| crystal | case | functional | remark | integrated IR absorption intensity per cell, polarised along the surface normal [km/mol] |
|---|---|---|---|---|
| clean (-111) surface of HfO2 in the monoclinic phase | band of the rock of CH3 bonded to Si (mixed with the antisymmetric Si-C stretch of CH3 bonded to Si; the 3rd highest in wavenumber of 3 such; one mode per cell) at the reacting site after the step SiMe2(NMe2)2 → SiMe2(NMe2)* + NMe2*, 1.3 nm² surface cell | rev-vdW-DF2 | not checked against measurements; the product may have lower forms | 0.4 |
| pristine Si(001)(2×1) | band of the bend of SiH bonded to three Si (2 modes per cell) at the reacting site after the step GeH3CH3(g) → GeH2CH3* + H* (at the two atoms of one dimer (bare Si and bare Si)), 2.4 nm² surface cell | rev-vdW-DF2 | not checked against measurements; the product may have lower forms | 0.5 |
| β-Si3N4(0001) with 6.0 NH2 and 6.0 NH per nm² | band of the Si-N stretch of NH2 bonded to Si (mixed with the motion of the slab's own bonds; the higher in wavenumber of 2 such; 2 modes per cell) at the reacting site before the step N-H* + N-Hf(NH2)3* → (N)2Hf(NH2)2* + NH3 (earlier: HfCl4 binds at N-H and loses Cl as HCl, then NH3 replaces the grafted group's Cl with NH2, releasing HCl (three times)), 1.5 nm² cell | PBEsol | not checked against measurements; less sure, as it couples to atoms that were held | 42 |
| amorphous SiO2 with 4.1 OH per nm² | band of the Si-O stretch of OH bonded to Si (mixed with the antisymmetric Si-O stretch of OH bonded to Si; bend of OH bonded to Si; the higher in wavenumber of 2 such; one mode per cell), 1.5 nm² cell | PBEsol | not checked against measurements; one small patch, and a learned potential made the glass | 0.0 |
| bare Ir(111) | band of the C-H stretch of CH3 bonded to C (the lower in wavenumber of 2 such; one mode per cell) at the reacting site after the step Pt(MeCp)Me3 → Pt(MeCp)Me2* + Me*, 1.0 nm² cell | PBEsol | not checked against measurements; other bonds also changed, which the equation doesn't show; the product may have lower forms | 0.0 |
| amorphous InGaZnO4 with a surface OH density of 6.9 nm⁻² | band of the O-H stretch of weakly hydrogen-bonded OH bonded to Ga (one mode per cell) at the reacting site before the step O-H* + MoO2Cl2 → O-MoO2Cl* + HCl, 1.2 nm² surface cell | PBEsol | not checked against measurements; one small patch, and a learned potential made the glass | 0.0 |
| hydroxylated α-Al2O3(0001), with 15.3 bridging OH per nm² | band of the bend of OH bonded to two Al (the highest in wavenumber of 3 such; 6 modes per cell) at the reacting site before the step O-H* + HfBr4 → O-HfBr3* + HBr, 1.4 nm² cell | r2SCAN+rVV10 | not checked against measurements | 59 |
| Ru(0001) (clean) | band of the torsion of CH3 bonded to C (the lower in wavenumber of 2 such; one mode per cell) at the reacting site after the step SiH3(NiPr2) → SiH3* + NiPr2*, 1.0 nm² surface cell | PBEsol | not checked against measurements; the product may have lower forms | 0.8 |
| (-111) facet of monoclinic ZrO2 hydroxylated to 4.5 bridging OH sites per nm² | band of the bend of OH bonded to Hf and Zr (mixed with the bend of OH bonded to Hf and two Zr; the highest in wavenumber of 3 such; one mode per cell) at the reacting site after the step O-HfCl3* + H2O → O-HfCl2(OH)* + HCl (earlier: HfCl4 binds at O-H and loses Cl as HCl), 1.3 nm² surface cell | PBEsol | not checked against measurements; the product may have lower forms | 0.4 |
| H-passivated Ge(100)-2×1 surface made up of H–Ge–Ge–H dimers | band of the C-H stretch of CH3 bonded to N (the higher in wavenumber of 2 such; one mode per cell) at the reacting site after the step Ge-H* + Hf(NEtMe)4 → Ge-NEtMe* + HfH(NEtMe)3, 1.3 nm² surface cell | rev-vdW-DF2 | not checked against measurements; the product may have lower forms | 23 |